Simulation summary

MnFePtNi (R3m), (11-20) surface, 6.7 Å film by DFT (PBEsol) (remark: not the ground state) => electron work function 4.48 eV
BiSbSTe2 (R3m) by optB86b-vdW => electron effective mass m* 0.22 m0
C2NbPTa2 (Pm) by DFT-LDA => D(E) averaged from about 0.4 eV below to about 0.4 eV above E_F 0.564 states/eV per atom
Sn2ZrTiO6 (P4mm) by DFT (PBEsol) => electron effective mass m* 0.32 m0